Simulation summary

Calculations on interstitial B in diamond cubic Si (Fd-3m) (in its lowest form at each charge) with DD-r2SCAN yield a relaxation volume in charge state -1 with the Fermi level at the valence band maximum of 1.0 Å^3, a relaxation volume at charge -1, Fermi level at the bottom of the conduction band of 3.8 Å^3, a lowest (most negative or least positive) strain derivative of the formation energy among defect orientations, (001) biaxial tension, charge state -1, Fermi level at the valence band maximum of -43 meV/%, a maximum dE_f/dε over defect orientations for biaxial tensile strain in the (001) plane, q = -1, E_F at the VBM of 9 meV/%, a dE_f/dε for uniaxial stress ∥ [110] (ε > 0 in tension, q = -1, E_F = E_VBM, min. over orientations) of -114 meV/% and a max ∂E_form/∂ε for [110] uniaxial stress, tension positive, maximum taken over orientations, charge state q = -1, ε_F = VBM of 74 meV/%.

With HSE06, we obtain for a nearest-neighbor V_Ga–As_N pair in GaN (gallium nitride) (ground-state configuration in each charge state) (remark: not checked against measurements) a relaxation volume in charge state -3 with the Fermi level at the valence band maximum of 14.0 Å^3, a relaxation volume at charge -3, Fermi level at the bottom of the conduction band of -4.3 Å^3, a rate of change of the formation energy with equibiaxial tensile strain in (001), charge -3, Fermi level at the top of the valence band of -183 meV/%, a dE_f/dε for uniaxial stress ∥ [100] (ε > 0 in tension, q = -3, E_F = E_VBM, min. over orientations) of -83 meV/% and a max ∂E_form/∂ε for [100] uniaxial stress, tension positive, maximum taken over orientations, charge state q = -3, ε_F = VBM of -52 meV/%.